Simulation summary

crystal, system, method, remark, result
Ru2Al3, "(001)-oriented film, thickness of about 14 Å, with substitution of the outermost Al by Ge", revPBE, -, electron work function 4.29 eV
2H-carborundum, "(10-10) slab, H-passivated thin film, t = 5.3 Å", PBE, doubtful: it includes the strain energy of another functional's geometry, E_surf with the bulk solid and H2 molecules as reference states -0.030 J/m^2